DFT results

When the etch step *Ga + *NH + HF(g) + H2O(g) → *Ga-F + *NH-H + H2O(g) (HF splitting its H-F bond over Ga and NH, with H2O as the proton's relay) on OH/H-terminated GaN(10-10) (one OH per surface Ga, one H per surface N) (0.99 nm² cell) is calculated with HSE06-D3(BJ)//r²SCAN+rVV10 (remark: not checked against measurements), the pre-reaction coadsorption energy of the two molecules (negative values indicate binding) is -1.23 eV.
When the etch step (*NH)2(*O)SiF + HF(g) + NH3(g) → (*NH)2SiF2 + *OH + NH3(g) (HF breaking the Si-O back bond, with NH3 as the proton's relay; NH in place of two of the site's O neighbours) on (101) surface of α-cristobalite SiO2 with a single-silanol density of 4.9 nm⁻² (1.63 nm² cell) is calculated with rev-vdW-DF2//r²SCAN+rVV10 (remark: not checked against measurements; a proton is already shared or passed in the adsorbed state), the pre-reaction coadsorption energy of the two molecules (negative values indicate binding) is -1.71 eV.
When the etch step (*Ge)GeH2(OH) + HF(g) + H2O(g) → *GeH + GeH2F(OH)(g) + H2O(g) (HF breaking the last Ge-Ge back bond, with H2O as the proton's relay) on Ge(111) surface with each topmost Ge atom bonded to one H atom (1.25 nm² cell) is calculated with HSE06-D3(BJ)//r²SCAN+rVV10 (remark: not checked against measurements), the pre-reaction coadsorption energy of the two molecules (negative values indicate binding) is -1.00 eV, the reaction energy ΔE_r (free reactants → free products) is 0.13 eV, the energy of the adsorbed products relative to the separated reactants is -0.45 eV and the E_des (both gaseous products together) is 0.58 eV.
When the etch step (*N)(*O)2Si(NH2) + HF(g) + H2O(g) → (*N)(*O)SiF(NH2) + *OH + H2O(g) (HF breaking the Si-O back bond, with H2O as the proton's relay) on amorphous Si2N2O with 1.7 × 10¹⁴ NH2/cm², 3.4 × 10¹⁴ OH/cm² and 3.4 × 10¹⁴ NH/cm² (at the Si that starts bonded to O at 1.63, O at 1.64, N at 1.71 and N at 1.72 Å, whose 1.63 Å bond breaks, 1.18 nm² cell) is calculated with RPBE//r²SCAN+rVV10 (remark: not checked against measurements; one patch of a glass that a learned potential made; one site of one small amorphous model; the surface is metastable, as it has a lower form), the pre-reaction coadsorption energy of the two molecules (negative values indicate binding) is -0.81 eV and the net energy change from separated reactants to separated products at the best site located is -0.09 eV.
We ran HSE06-D3(BJ)//r²SCAN+rVV10 on the etch step (*Si)Si(OH)3 + H2O(g) + NH3(g) → *SiH + NH3(g) + Si(OH)4(g) (H2O breaking the last Si-Si back bond, with NH3 as the proton's relay; once the site has reacted with 2 H2O) on Si(110) surface with each topmost Si atom bonded to one H atom (1.25 nm² cell) (remark: not checked against measurements) and found that its pre-reaction coadsorption energy of the two molecules (negative values indicate binding) is -1.04 eV.
We ran HSE06-D3(BJ)//r²SCAN+rVV10 with a ωB97M-V cluster correction on the etch step (*Ge)(*Si)(*SiH)GeF + HF(g) + H2O(g) → (*Ge)(*Si)GeF2 + *SiH2 + H2O(g) (HF breaking the Ge-Si dimer bond, with H2O as the proton's relay) on Si0.5Ge0.5(100)-2×1 with one H saturating the dangling bond of each dimer atom (at the Ge that starts bonded to F at 1.77, Si at 2.40, Si at 2.46 and Ge at 2.44 Å, whose 2.46 Å bond breaks, 1.22 nm² cell) (remark: not checked against measurements; one random arrangement of the alloy) and found that its pre-reaction coadsorption energy of the two molecules (negative values indicate binding) is -0.89 eV, its reaction energy ΔE_r (free reactants → free products) is -0.77 eV, its energy of the adsorbed products relative to the separated reactants is -1.05 eV and its desorption energy of the gas-phase product is 0.28 eV.
We ran rev-vdW-DF2//r²SCAN+rVV10 on the reaction N-TiCl3* + NH3 + NH3 → N-TiCl2(NH2)* + NH3·HCl (co-reactant's ligand exchange; following N-H* + TiCl4 → N-TiCl3* + HCl; the grafted Ti is bonded to one N and two NH of the surface) on TiN(111) capped by a complete NH layer occupying the next N layer's sites (0.93 nm² cell) (remark: not checked against measurements) and found that its joint adsorption energy of the two molecules in the pre-reaction state, bound if negative is -1.24 eV and its reaction energy ΔE, separated reactants → adsorbed products (before desorption) is -0.55 eV.